First-principles data

## BiPd2Te2 in P6_3/mmc
r²SCAN+rVV10 results
imaginary part of the interband dielectric function at 0.5 eV: 69
imaginary part of the interband dielectric function at 0.75 eV: 72
imaginary part of the interband dielectric function at 1 eV: 80
imaginary part of the interband dielectric function at 1.25 eV: 32
imaginary part of the interband dielectric function at 1.5 eV: 19
imaginary part of the interband dielectric function at 2 eV: 18

## Mn4ZnInC2 in P-6m2
DFT-r2SCAN results
shear modulus G: 94.9 GPa
E: 232 GPa
ν: 0.22
calculated density: 7.21 g/cm³
bulk modulus: 140 GPa
universal anisotropic index: 0.02